DFT results

Within rev-vdW-DF2, the band of the rock of CH2 bonded to C and N (mixed with the rock of CH3 bonded to C; one mode per cell) at the reacting site after the step Si-H* + Hf(NEtMe)4 → Si-NEtMe* + HfH(NEtMe)3 on dimerized Si(100) slab (2×1 reconstruction, one terminal H per dimer atom) (simulation cell of 1.2 nm²) (remark: not checked against measurements; the product may have lower forms) is found to have an IR band intensity per simulation cell (electric field along the surface normal) of 1.3 km/mol.
The band of the Si-N stretch of NH bonded to Hf and Si (mixed with the motion of the slab's own bonds; one mode per cell) at the reacting site after the step N-H* + HfCl4 → N-HfCl3* + HCl on (101)-oriented alpha-cristobalite SiO$_{2}$ with 4.9 surface NH$_{2}$ sites per nm² (simulation cell of 1.6 nm²) was studied in HSE06-D3(BJ) (remark: not checked against measurements; one of several forms of this termination; the product may have lower forms), where its IR band intensity per simulation cell (electric field along the surface normal) equals 130 km/mol.